Simulation summary

Calculations on C3H10N10O (space group P-1) with r²SCAN+rVV10 yield a bulk modulus B0 of 18 GPa. Calculations on Au3MgSr3 (space group C2/m) with r2SCAN yield an electron occupation of the 5d subshell per gold atom of 9.9 and an occupied Au 5d band center relative to the Fermi level of -4.79 eV. Calculations on RhCdSr2O6 (space group P2_1/c) with r2SCAN yield an effective hole mass along a direction tilted 5° from the normal to the a–b plane of 5.0 m_e, a hole band mass in a direction inclined at 5° to [100] of 8.6 m_e and a hole eff. mass (b direction) of 20 m_e. With r2SCAN, we obtain for Ti3HfCN3 (space group Pm-3m) an imaginary part of the interband dielectric function at 0.5 eV of 56, an imaginary part of the interband dielectric function at 0.75 eV of 14, an imaginary part of the interband dielectric function at 1 eV of 7.6, an imaginary part of the interband dielectric function at 1.25 eV of 5.3, an imaginary part of the interband dielectric function at 1.5 eV of 4.5 and an imaginary part of the interband dielectric function at 2 eV of 4.3.